First-principles data

Task: estimate the AM05 result for ScLaLi₂Te₄ (P2/m) (remark: doubtful).
Answer: average electron effective mass 0.42 m0

Task: estimate the GGA-PBEsol result for CdZr₄Sc (Cmmm).
Answer: volume 21.8 Å^3/atom

Q: What does LAK give for Ru₃CN₂ (Amm2)?
A: The N(E) within ~0.2 eV of EF is 0.565 states/eV per atom.

Task: estimate the OFR2 result for SbRh₃ (Pm3̄m).
Answer: N(E) within ~0.2 eV of EF 0.534 states/eV per atom and average vF 3.352 10⁵ m/s

Task: estimate the GGA-PBEsol result for InGaBAlAs₄ (Pm) (on the lattice of InGaBAlP4).
Answer: lowest optical-branch frequency at the BZ center (negative for an imaginary mode) -31.10 cm⁻¹

Q: What does MACE-MPA-0 (machine-learned potential) give for MoAs₂ (P6₃/mmc) (remark: doubtful: it relaxed to a cell whose proportions differ from the given one's by over 8%)?
A: The lowest optical-branch frequency at the BZ center (negative for an imaginary mode) is 23.99 cm⁻¹.

Q: What does HSE12s give for Ir₂MoMg (P4/mmm)?
A: The N(E) within ~0.2 eV of EF is 0.403 states/eV per atom and the average vF is 8.127 10⁵ m/s.

Task: estimate the revPBE0 result for PbSnSeTe (R3m).
Answer: theoretical Eg 0.88 eV

Task: estimate the EAM (force field) result for TiAu4 (I4/m) (remark: without LO-TO splitting).
Answer: highest phonon wavenumber at q = 0 (without LO–TO splitting) 187 cm⁻¹

Task: estimate the GGA-PBEsol result for Zr₃N₂ (R3̄m).
Answer: N(E) within ~0.2 eV of EF 0.558 states/eV per atom

Q: What does HSEsol give for wurtzite InSb?
A: The theoretical minimum direct energy gap is 0.164 eV.
In experiments on InSb (ZnS type, F-43m), the band gap is 0.17 eV (298 K).

Q: What does DFT-LDA give for Sc₂CuO (R3m) (remark: doubtful: it includes the strain energy of another functional's geometry)?
A: The ΔEf is -1.63 eV atom⁻¹.

Q: What does BEEF-vdW give for VBaN₃ (Cmcm)?
A: The N(E) within ~0.4 eV of EF is 0.225 states/eV per atom.

Task: estimate the HSE result for AgKCsSb (P2₁/m).
Answer: length of lattice vector a 6.600 Å, b 6.488 Å, lattice constant c 7.537 Å, crystallographic density Dx 4.303 g/cm3, average nearest-neighbor distance ⟨dNN⟩ 3.220 Å and interaxial angle β in the conventional cell 106.2 °

Task: estimate the HSEsol result for In₄PtIrSr₂ (Amm2) (on the lattice of Sr2CoIrIn4).
Answer: theoretical Eg 0.00 eV

Task: estimate the PET-OMat-S (machine-learned potential) result for La2AuGe (Amm2).
Answer: lowest optical-branch frequency at the BZ center (negative for an imaginary mode) 61.77 cm⁻¹

Q: What does GGA-PBEsol give for Al2B3N4P (Imm2) (remark: doubtful)?
A: The harmonic mean of the directional hole effective masses is 0.386 m0.

Q: What does GGA-PBEsol give for CuLi₂ (I4/mmm) (on the lattice of Ag2Cu)?
A: The lowest optical-branch frequency at the BZ center (negative for an imaginary mode) is 247.7 cm⁻¹.

Task: estimate the GGA-PBEsol result for In4GaAlP6 (P3m1).
Answer: elastic stiffness constant C13 38.52 GPa, elastic stiffness constant C33 147.4 GPa, elastic stiffness constant C44 29.19 GPa, νH 0.287, Vickers hardness HV from an empirical formula 5.357 GPa and longitudinal wave velocity of the polycrystalline aggregate 5.228 km/s

Task: estimate the HSEsol result for TaW2Cr (Imm2).
Answer: volume 14.9 Å^3/atom

Task: estimate the revPBE0 result for Ga₅InN₆ (P3m1).
Answer: theoretical minimum direct energy gap 2.564 eV

Q: What does OFR2 give for Ti2Rh4SiGe (Cmmm) (-0.75% biaxial strain in the (001) plane)?
A: The volume is 13.6 Å^3/atom.

Task: estimate the GGA-PBEsol result for WNb2CN2 (Amm2) (remark: doubtful).
Answer: λep 0.099 and mean free path le of conduction electrons at 300 K 21.41 nm

Q: What does HSE give for Pd₃Sc₂Mg (P4/mmm) (+2.4% uniaxial strain along [110]) (remark: without LO-TO splitting)?
A: The highest phonon wavenumber at q = 0 (without LO–TO splitting) is 284 cm⁻¹.